DFT results

formula & space group & case & method & remark & result & experimental value \\
\hline
Sr2CoWO6 & P21/c & - & r2SCAN+U and HSE06 & - & static dielectric constant κ 21 & Sr2CoWO6 (I4/m): static permittivity 21.2 (ceramic, at 7.72 GHz) \\
monoclinic Cu$_2$ZrSe$_3$ & C2/m & - & DFT (r2SCAN) & - & ε$_∞$ 10.4; ionic part of the relative permittivity 5.55; n 3.23; birefringence magnitude 0.508; reflectance in the transparent region below the gap 0.278; electronic part of the polarisability (α$_{el}$) 23.1 Å³ per formula unit & - \\
C6H8AgN3O2 & P21 & electrons & HSE06+SOC & - & thermopower S with 1e+18 carriers/cm³ at 600 K -704 uV/K; thermopower S with 1e+19 carriers/cm³ at 600 K -505 uV/K; thermopower S with 1e+20 carriers/cm³ at 600 K -307 uV/K; thermopower S with 1e+21 carriers/cm³ at 600 K -111 uV/K & - \\
triclinic AuIn$_3$O$_6$ & P-1 & - & DFT (r2SCAN) & - & formation energy from the elements -1.4 eV atom⁻¹ & - \\
monoclinic KSmP$_4$O$_{12}$ & C2/c & - & DFT (r2SCAN) & without LO-TO splitting & highest optical phonon frequency at Γ 1352 cm⁻¹ & - \\
rhombohedral MgMnN$_2$ & R-3m & temperature: 600 K & DFT (r2SCAN) & - & cubic anharmonic force as a percentage of the harmonic force at classical thermal displacements 17; four-phonon percentage of the total scattering rate of heat-carrying phonons 9; percentage of lattice thermal conductivity from wave-like tunnelling 3 & - \\
CuMo2SbO8 & C2/c & - & DFT (r2SCAN) & - & formation energy relative to the convex hull 4 meV atom⁻¹; crystal binding energy relative to isolated atoms 5.13 eV atom⁻¹; density ρ 5.73 g/cm³; DFT+SOC formation energy -1.756 eV atom⁻¹ & - \\
Fe11O12 & P-1 & - & r2SCAN+U and HSE06 & - & wavenumber of the most intense infrared band 295 cm⁻¹; highest infrared intensity among the vibrational modes 2231 km/mol; total IR intensity 16230 km/mol; maximum polar-mode LO frequency ω$_{LO}$ 607 cm⁻¹ & - \\